{"compound": "solid osmium acetylacetonate (Os(acac)3)", "system": "molecular crystal, space group P21/c, 4 formula units per primitive cell, hypothetical packing copied from the Ru analogue, an ordered model of a disordered crystal", "method": "rev-vdW-DF2", "mean Os–O bond distance [Å]": 2.013, "shortest intermolecular O···H distance [Å]": 2.29, "shortest intermolecular C···H distance [Å]": 2.76, "intermolecular d_min(H···H) [Å]": 2.22, "shortest intermolecular Os···C distance [Å]": 4.34}